Simulation summary

PBEsol predicts that AgPd7Al (space group Imm2, orthorhombic) has a heat of formation of -0.30 eV per atom.

PBEsol gives a (100)-oriented surface of CaPtAuAl2 (space group P4/nmm, tetragonal) (6.4-Å-thick slab) a calculated bandgap of 0.00 eV.

HSE06 gives a neutral P antisite on the Al site (P(Al)) in Ga3AlPAs3 (space group Pmm2, orthorhombic) (32-atom supercell, elemental reference states) (remark: doubtful: it includes the strain energy of another functional's geometry) a defect formation enthalpy ΔHf of 3.45 eV.

SG4 predicts that Hf substituting for Y (Hf(Y)) (15-fold site) in Y5As3 (space group P63/mcm, hexagonal) (1-in-20 replacement) has a DOS within ~0.4 eV of EF of 0.694 states/eV per atom.

HSE06 gives the (11-20) surface of Mg4Pt2GaSi (space group P-6m2) (4.3 Å film) a calculated bandgap of 0.00 eV.

HLE17 gives a (100)-oriented surface of SrHfIr2Al (space group I-4m2, tetragonal) (12.7-Å-thick slab) a DOS within ~0.2 eV of EF of 0.540 states/eV per atom.

r2SCAN+rVV10 gives the neutral W vacancy (V(W)) (site 2 of 2) in NbW3S6Se2 (space group P-6m2, hexagonal) (36-atom supercell) an average outward displacement of the defect's nearest neighbors of 0.040 angstrom and a maximum host-atom displacement Δr_max of 0.321 angstrom.

PBEsol predicts that the neutral Cr vacancy (V(Cr)) in Cr2TiO4 (space group Fddd, orthorhombic) (28-atom supercell) (remark: doubtful: the moment doesn't fit the electron count, so bands are partly filled on this k-mesh) has a calculated max. energy gap near EF of 0.543 eV and a calculated ε(lowest unoccupied) − ε(highest occupied) of 0.000 eV.

r2SCAN+SOC gives KSnH (space group P21/m, monoclinic) (remark: doubtful: it includes the strain energy of another functional's geometry) a heat of formation of -0.27 eV per atom.

PET-OMAD-S (machine-learned potential) gives V4InAlC2 (space group P-6m2) (remark: without LO-TO splitting) a maximum zone-center phonon frequency (no LO-TO splitting) of 697 cm-1.

HSE06 predicts that a (10-11)-oriented surface of molybdenum(III) oxide (Mo2O3) (space group R-3c, rhombohedral) (9.7-Å-thick slab) (remark: doubtful: it includes the strain energy of another functional's geometry) has a surface energy σ of 2.35 J/m².

vdW-DF2 gives a (010)-oriented surface of BaZn2Al5 (space group Immm, orthorhombic) (11.0-Å-thick slab) a WF of 4.18 eV.

r2SCAN predicts that a (10-10)-oriented surface of Y3ZnGa3Ge2 (space group P-62m, hexagonal) (12.2-Å-thick slab) has a WF of 2.98 eV.

WC predicts that the neutral F vacancy (V(F)) in AgF2H (space group R-3m, rhombohedral) (32-atom supercell) (remark: doubtful: the moment doesn't fit the electron count, so bands are partly filled on this k-mesh) has a net spin magnetic moment per cell of 0.545 Bohr magnetons and a maximum site-projected spin moment of 0.055 Bohr magnetons.

PET-OMAD-S (machine-learned potential) predicts that BaSrGeAs2 (space group P21, monoclinic) has a K0 of 37 GPa.

PBEsol gives a (11-20)-oriented surface of Na2SrO2 (space group P-3m1, trigonal) (7.5-Å-thick slab) an EA of 1.69 eV.

MS2 predicts that Cu2CdGeS2Te2 (space group P1, triclinic) has a calculated bandgap of 0.29 eV.

r2SCAN+D3(BJ) predicts that As substituting for S (As(S)) (site 2 of 2) in Pt3S2Se2Te2 (space group P3m1, trigonal) (1-in-8 replacement) has a DOS within ~0.4 eV of EF of 0.256 states/eV per atom.

r2SCAN gives a (110)-oriented surface of CaZr4Zn5 (space group P4/mmm, tetragonal) (9.5-Å-thick slab) a WF of 3.85 eV.

PBEsol gives C substituting for O (C(O)) in cadmium indate (CdIn2O4) (space group I41/amd, tetragonal) (1-in-16 replacement) a net spin magnetic moment per cell of 2.099 Bohr magnetons and a maximum site-projected spin moment of 0.682 Bohr magnetons.

LDA gives Sb substituting for Se (Sb(Se)) (site 4 of 5) in Pt5SSe5Te4 (space group P3m1, trigonal) (1-in-15 replacement) a DOS within ~0.4 eV of EF of 0.364 states/eV per atom.

WC predicts that a (110)-oriented surface of CsK4H5 (space group C2/m, monoclinic) (11.5-Å-thick slab) has a calculated bandgap of 2.58 eV.

PBEsol gives a (11-20)-oriented surface of Co2NiCu (space group R3m, rhombohedral) (3.7-Å-thick slab) a WF of 4.51 eV.

PBEsol+D3 gives a (110)-oriented surface of sodium peroxide (NaO) (space group Cmce, orthorhombic) (6.4-Å-thick slab) (remark: doubtful: it includes the strain energy of another functional's geometry) a surface energy σ of 0.85 J/m².